rVV10 predicts that a 2D sheet of Bi2In2Sb2Te9 [C2/m, #12] (1 layer) has a cleavage energy of 0.44 J/m².
r²SCAN+rVV10 predicts that a 2D sheet of Mg2NiBr6 [C2/m, #12] (1 layer) has a cleavage energy of 0.20 J/m².